r2SCAN gives CsNaSeO4 in P63 a conduction-band density-of-states effective mass of 0.55 m_e, an effective density of states in the conduction band at 300 K of 1e+19 cm⁻³, an energy separation to the next conduction band of 1.08 eV, an effective mass (holes) of 18 m_e, a valence band DOS mass of 25 m_e and an effective density of states in the valence band at 300 K of 3.2e+21 cm⁻³.
r2SCAN+rVV10 predicts that BiGeTe$_3$ in P2$_1$/m, no. 11 has a Te 5s electron count per atom (filled states) of 1.8, a DOS-weighted average of E − E$_F$ over occupied Te 5s states of -10.85 eV, a Te 5p electron count per atom (filled states) of 4.2 and a DOS-weighted average of E − E$_F$ over occupied Te 5p states of -2.37 eV.